With r²SCAN+rVV10, we obtain for Tl2NdSmSe4 (thallium neodymium samarium selenide) (No. 10) a shortest Sm–Se distance of 2.93 Å, a shortest Nd–Se distance of 2.96 Å and a shortest Tl–Se distance of 3.29 Å.
Calculations on CsK2CdH5 (cesium potassium cadmium hydride) (No. 140) with r2SCAN yield a calculated bandgap energy of 3.26 eV.